Calculated properties

monoclinic Li2Cu2IrO6 (space group #12); r2SCAN meta-GGA; enthalpy of formation: -1.13 eV/atom